[rev-vdW-DF2] the reaction MoH2Cp2* → MoH2(Cp)* + (Cp)* on Mo(110) precovered with 6.8 O per nm², 1.75 nm² cell (remark: this method missed its lab check on clean surfaces' barriers): apparent activation energy relative to the gas-phase reactant = -3.65 eV
[r2SCAN+rVV10//rev-vdW-DF2] dissociation of adsorbed CH3CH2OH into adsorbed CH3CH2O and H on CH3-precovered Ru(0001) (5.9 CH3 per nm²), 1.02 nm² of surface per periodic cell (remark: the same calculation in rev-vdW-DF2 missed its lab check on clean surfaces' barriers; any barrier to entering the layer is left out): apparent activation energy relative to the gas-phase reactant = 0.19 eV
[RPBE//rev-vdW-DF2] the reaction Si2H6* → SiH3SiH2* + H* on Si-terminated tetragonal MoSi2(112) precovered with 8.1 Cl per nm², 1.24 nm² cell (remark: the layer has a lower arrangement that the search missed; the saddle has no imaginary mode on a rigid slab; the surface itself rearranges; the layer rearranges into a higher form than its reference, and a lower one may exist; may include a further rebuilding of the surface): apparent activation energy relative to the gas-phase reactant = 1.64 eV, coverage-induced shift of the transition-state energy from its clean-surface value, both relative to the gas phase = 0.97 eV
[RPBE//rev-vdW-DF2] reaction Al(N(CH3)2)2(EtCp)* → Al(N(CH3)2)(EtCp)* + N(CH3)2* on Al/Ru-terminated RuAl(110): apparent activation energy relative to the gas-phase reactant = 0.13 eV
[RPBE//rev-vdW-DF2] reaction Ni(dmap)2* → Ni(CH3N(CH3)CH2C(CH3)O)(dmap)* + H* on Al/Ni-terminated NiAl(110) precovered with 1.2 dmap per nm², 1.64 nm² cell, dmap: 1-dimethylamino-2-propoxide (remark: the layer has a lower arrangement that the search missed; the search may have missed a lower arrangement of the layer; any barrier to entering the layer is left out): apparent activation energy relative to the gas-phase reactant = 2.45 eV
[optB88-vdW//rev-vdW-DF2] IrCl(CO)3(ads) → IrCl(CO)2(ads) + CO(ads) on Si-covered Ir(111), initial Si coverage 7.8 atoms nm⁻², 1.03 nm² of surface per periodic cell (remark: the same calculation in rev-vdW-DF2 missed its lab check on clean surfaces' barriers; the barrier may be far too high, as the path may not begin at the reactant's lowest pose; only an estimate, as no saddle converged): apparent activation energy relative to the gas-phase reactant = -1.71 eV, coverage-induced shift of the transition-state energy from its clean-surface value, both relative to the gas phase = 1.50 eV
[r2SCAN+rVV10//rev-vdW-DF2] reaction Rh(C2H4)2(acac)* → Rh(C2H4)(acac)* + C2H4* on Rh(211) precovered with 7.9 O per nm², 1.78 nm² cell, acac: acetylacetonate (remark: the same calculation in rev-vdW-DF2 missed its lab check on clean surfaces' barriers; the surface itself rearranges; any barrier to entering the layer is left out; DFT didn't follow the whole path; the slab's lower magnetic state isn't used): apparent activation energy relative to the gas-phase reactant = -1.09 eV
[optB88-vdW//rev-vdW-DF2] splitting of surface-bound SiH4 into adsorbed SiH3 and one hydrogen adatom on the silicon-terminated (10-12) face of TaSi2 precovered with 6.5 iodine atoms per square nanometer, 1.53 nm² of surface per periodic cell (remark: the same calculation in rev-vdW-DF2 missed its lab check on clean surfaces' barriers; the barrier may be far too high, as the path may not begin at the reactant's lowest pose; the surface itself rearranges; the layer rearranges into a higher form than its reference, and a lower one may exist; the search may have missed a lower arrangement of the layer; getting through the layer probably has a higher barrier): apparent activation energy relative to the gas-phase reactant = 1.04 eV
[RPBE//rev-vdW-DF2] the reaction TiBr4* → TiBr3* + Br* on Al-terminated γ-TiAl(110) precovered with 8.8 CH3 per nm², 1.37 nm² cell (remark: the surface itself rearranges; counts from the reactant's rearranged layer; the top may be too high, as its layer is in a higher form than the reactant's; the search may have missed a lower arrangement of the layer; may include a further rebuilding of the surface; the layer is metastable; only an estimate, as no saddle converged): apparent activation energy relative to the gas-phase reactant = 1.52 eV
[RPBE//rev-vdW-DF2] the reaction NiCp(NO)* → Ni(cyclo[CCHCHCHCH])(NO)* + H* on Ni/Si-terminated NiSi(111) precovered with 5.2 Cl per nm², 1.16 nm² cell (remark: the barrier may be too high, as the path starts above the reactants' lowest state; the layer rearranges into a higher form than its reference, and a lower one may exist; the search may have missed a lower arrangement of the layer): apparent activation energy relative to the gas-phase reactant = 2.78 eV, coverage-induced shift of the transition-state energy from its clean-surface value, both relative to the gas phase = 2.18 eV
[optB88-vdW//rev-vdW-DF2] reaction Co(tmeda)Cl2* → Co(tmeda)Cl* + Cl* on Si-terminated CoSi2(111) precovered with 5.4 CH3 per nm², 1.49 nm² cell, tmeda: tetramethylethylenediamine (remark: the same calculation in rev-vdW-DF2 missed its lab check on clean surfaces' barriers; the surface itself rearranges; the barrier may be too low, as DFT didn't follow the whole path; any barrier to entering the layer is left out): apparent activation energy relative to the gas-phase reactant = -2.22 eV
[RPBE//rev-vdW-DF2] the reaction SiI3OCH(CH3)2* → SiI2OCH(CH3)2* + I* on Si/Ti-terminated C54-TiSi2(131) (axes a < b < c) (remark: it probably has a faster way to split): apparent activation energy relative to the gas-phase reactant = -0.88 eV